Calculations on tetragonal Hf0.5Zr0.5O2 in P42/nmc with Al at 6.25% and Si at 3.12% of the cation sites and O vacancies at 1.56% of the O sites for charge neutrality (stress-free, one quasi-random Zr15Hf14Al2SiO63 cell) with HSE06 on r²SCAN+rVV10 geometries (remark: not checked against measurements; the polar phase is strongly distorted; the tetragonal cell is distorted, and is tetragonal only on average) yield a HOMO offset relative to the polar orthorhombic Pca2_1 phase, with levels aligned at the anions of 0.07 eV and a conduction band edge relative to that of the polar Pca21 phase, with levels aligned at the anions of 0.48 eV.